Simulation summary

r2SCAN meta-GGA run on Ga2 La1 Y1 (Fm3̄m) finished: plasma frequency ω_p = 4.06 eV, root mean square (RMS) electron velocity on the Fermi surface = 6.09 ×10⁵ m/s, resistivity–mean free path product (ρλ) = 20.0 ×10⁻¹⁶ Ω m²